Calculated properties

DFT (LDA) predicts that monoclinic ordered CdSe0.75Te0.25 (space group Cm) has an a-axis lattice constant of 16.02 Å, a unit cell dimension b of 4.335 Å, a unit-cell parameter c of 7.485 Å, a calculated density of 5.884 g/cm^3, a nearest-neighbor distance averaged over all atoms of 2.632 Å and a ∠(a, c) of the conventional cell of 117.8 °.
DFT-PBEsol gives trigonal CoPd3Cu2Sn6 (space group P-3m1) a formation energy from the elements of -0.31 eV atom⁻¹.